Simulation summary

formula & space group & case & theory & result \\
\hline
Al2 As2 In1 Sb1 & I-4m2, No. 119 & (100) surface, 10.6 Å thick & HSE03 & calculated Eg (direct) 1.516 eV \\
Hf3Pd4 & R-3 & Nb substituting for Hf, 1 in 12 & DFT-PBEsol & a 12.35 Å; cell parameter along the c axis 5.495 Å; mean dopant–neighbour distance over the 10 closest atoms 2.817 Å; volume change per atom -0.542 % \\